vacancy-compensated Sc-doped Pca2₁ Hf₀.₇₅Zr₀.₂₅O₂, Sc on 6.25% of cation sites and vacancies on 1.56% of O sites, stress-free, one quasi-random Hf23Zr7Sc2O63 cell by LDA → ⟨ε^S⟩, static relative permittivity 21.7, static dielectric tensor component ε_11 at fixed strain, with 1 along the long axis a 19.3, clamped static relative permittivity along b 23.4, static relative permittivity ε_r along the polar c-axis at constant strain 22.5
Pt(MeCp)Me3 adsorbed on a free monolayer of MoS2, coverage 0.72 per nm², intact by r2SCAN+rVV10 → net QTAIM charge of the adsorbate 0.00 e, vacuum energy level shift on adsorption -0.16 eV
sinoite (disilicon dinitride oxide), Fᵢ defect by r2SCAN → F–Si nearest-neighbour bond length for charge -1 1.76 Å
self-trapped holes (a peroxide at charge +2) in amorphous In-Ga oxide (In:Ga = 1:2), on atoms within a few Å of an O site at the top of the valence band, originally bonded to Ga at 1.84 Å, Ga at 1.87 Å, Ga at 1.89 Å by HSE06 (remark: a learned potential made the glass; not checked against measurements, and a related check on crystals missed; a single hole may be bound too weakly; one site in one model) → effective correlation energy U -1.00 eV
ZrO₂:Ce (Pca2₁, Ce on 6.25% of cation sites), stress-free, one quasi-random Zr30Ce2O64 cell, lowest unconstrained path found for polarization reversal in 32 formula units by HSE06 on r2SCAN+rVV10 geometries (remark: not checked against measurements) → polarization reversal barrier 30.6 meV per formula unit
uncovered (111) face of aluminum, surface Al atom (bonded to 9 Al, and to C of the adsorbate; 0.2 Å above the adsorbate-free surface's top heavy atom) beside intact adsorbed acetic acid, coverage 0.91 per nm² by RPBE ΔSCF on r2SCAN+rVV10 geometries (remark: its lab check passed, but had no case like this) → Fermi-referenced Al 2p3/2 XPS binding energy calibrated to a single measured peak 72.61 eV, binding energy offset of the aluminum 2p3/2 photoemission peak from the substrate's own peak -0.03 eV
conversion of adsorbed Al(C₂H₅)₂ and adsorbed TiBr₄ into adsorbed Al(C₂H₅)₂Br and adsorbed TiBr₃ on Al-terminated Al₃Ti(110) by RPBE//rev-vdW-DF2 (remark: the program warned about an electronic state; a reactant or product has no intact minimum) → activation energy E_a (reference: reactants adsorbed separately) 0.50 eV
surface reaction AlH₂_ads → AlH_ads + H_ads on single-crystal Rh(111) by harmonic transition-state theory on optB88-vdW//rev-vdW-DF2 (remark: the same calculation in rev-vdW-DF2 missed its lab check on barriers; a bond is so stretched that an adsorbate may be little more than its pieces) → log10 k_fwd (s⁻¹) at 200 °C 13.0, log10 k_fwd (s⁻¹) at 300 °C 13.0, log10 k_fwd (s⁻¹) at 400 °C 13.1
clean p(2×2)-reconstructed Si(100) surface with asymmetric dimers, gain peak (mostly the Mo-O stretch of O bonded to Mo) in the infrared difference spectrum (after less before, reacting groups only, field normal to the surface, 20 cm-1 line width) of the step MoO2Cl2 → MoO2Cl* + Cl*, 1.2 nm² cell by r2SCAN+rVV10 (remark: the product may have lower forms) → harmonic frequency 1026 1/cm
CaAg in #63, (101) top surface, current along [10-1], single crystal with fully diffuse surfaces by r2SCAN + a Boltzmann size-effect model (remark: not checked against measurements; its bulk resistivity comes from a calculation that missed its lab check) → resistivity of a 5 nm wide square wire at 295 K 42.9 micro-ohm cm, resistivity of a 10 nm wide square wire at 295 K 26.8 micro-ohm cm, resistivity of a 20 nm wide square wire at 295 K 18.5 micro-ohm cm
gaseous TiCl3(iPr-amd), iPr-amd: N,N'-diisopropylacetamidinato by PBE0-D3(BJ) → min. d(Ti-Cl) (central atom–ligand) 2.187 Å, maximum Ti-Cl distance between the central atom and its ligands 2.238 Å, min. d(Ti-N) (central atom–ligand) 2.024 Å, maximum Ti-N distance between the central atom and its ligands 2.066 Å, IAO partial charge of the central Ti atom 1.28 e, q(Ti) of the central atom from Bader analysis 2.15 e
reaction Ir(cod)(Cp)* → Ir(cyclo[CCHCHCHCH])(cod)* + H* on Ir(111), cod: 1,5-cyclooctadiene by RPBE//rev-vdW-DF2 (remark: the barrier may be too low, as DFT didn't follow the whole path; the reactant is unbound in this method, so this means little) → activation barrier relative to the adsorbed reactant 0.04 eV